{"compound": "a single Os adatom on Os(0001)", "method": "r2SCAN+rVV10", "distance to the nearest Os atom (at the easiest hop's saddle) [Å]": 2.35, "height above the clean surface's outermost atom (at the easiest hop's saddle) [Å]": 1.84, "Bader charge (at the easiest hop's saddle) [e]": -0.11, "magnitude of its Hirshfeld spin moment (at the easiest hop's saddle) [μB]": 1.42}